{"formula": "AuSe2", "sg": "P21/m", "xc": "r²SCAN", "volume [Å³ per atom]": 24}
{"formula": "α-Zr2O(PO4)2", "sg": "C2/m", "xc": "r²SCAN", "electron mass (at 3° from the normal to the bc plane) [m_e]": 1.2, "electron mass (along b) [m_e]": 1.6, "electron mass (at 3° from c) [m_e]": 25}